{"formula": "PdAgF₄", "sg": "#12", "case": "(100) facet, 7.1 Å film", "xc": "PBEsol", "average nearest-neighbor distance [Å]": 2.049, "separation of the film's two opposite outermost atomic planes [Å]": 6.157, "closest atom–atom distance [Å]": 1.965}
{"formula": "MnZn2N3", "sg": "Cmc21", "case": "(100) surface, 14.1 Å film", "xc": "r²SCAN+rVV10", "remark": "not the ground state; doubtful: it includes the strain energy of another functional's geometry", "surface energy γ [J m-2]": 1.40}
{"formula": "PdNi₃", "sg": "#123", "xc": "PBEsol", "compression modulus [GPa]": 217}
{"formula": "FrK2AgAu2Bi2", "sg": "C2/m", "xc": "GAM", "formation energy per atom [eV per atom]": -0.28}
{"formula": "CdHg₆SeTeS₅", "sg": "#8", "xc": "r²SCAN-L", "remark": "doubtful: it includes the strain energy of another functional's geometry", "formation energy per atom [eV per atom]": -0.22}
{"formula": "CsRbH2Cl4", "sg": "I422", "case": "(100) surface, 10.7 Å film", "xc": "HISS+SOC", "computed band gap Eg [eV]": 6.92}
{"formula": "Ga₂AlAsSb₂", "sg": "#1", "xc": "HSE12", "computed band gap Eg [eV]": 1.25}
{"formula": "Ta₄CdC₂As", "sg": "#38", "xc": "optPBE-vdW", "mean density of states in a window of roughly ±0.4 eV centred on EF [states/eV per atom]": 0.342}
{"formula": "BaCuN", "sg": "#2", "case": "O_N (site 1 of 2), 1 in 12", "xc": "r²SCAN+D4", "computed E_gap (HOMO-LUMO) [eV]": 0.000}
{"formula": "MnRh₂Ga₄", "sg": "#123", "case": "Rh_Ga⁰, 28-atom cell, from the pure elements", "xc": "MACE-MPA-0 (machine-learned potential)", "E_f [eV]": 1.05}
{"formula": "MoZn₃", "sg": "#221", "case": "(111) facet, 8.8 Å film", "xc": "HSE06", "computed band gap Eg [eV]": 0.00}
{"formula": "Ti₂VO₆", "sg": "#58", "xc": "PBEsol+DMFT", "computed band gap Eg [eV]": 0.45}
{"formula": "Hf₃GeO₈", "sg": "#10", "case": "V_O⁰ (site 4 of 4), 24-atom cell", "xc": "sX-LDA", "computed widest band gap in the vicinity of the Fermi level [eV]": 3.094, "computed E_gap (HOMO-LUMO) [eV]": 0.443}
{"formula": "In₂Ga₂STe₅", "sg": "#8", "case": "Gaᵢ⁰, 30-atom cell, from the pure elements", "xc": "r2SCAN", "E_f [eV]": 1.13}
{"formula": "SrMg₂Ag", "sg": "#63", "xc": "PET-OMAD-S (machine-learned potential)", "lowest q = 0 optical phonon frequency ν_opt (minus sign if imaginary) [cm^-1]": 61.18}
{"formula": "Ca₂MgSi₂O₇ (dicalcium magnesium disilicate)", "sg": "#113", "case": "Cu_Mg, 1 in 4", "xc": "r2SCAN", "net magnetic moment of the simulation cell (spin only) [μB]": 1, "largest on-site spin moment [μB]": 0.704}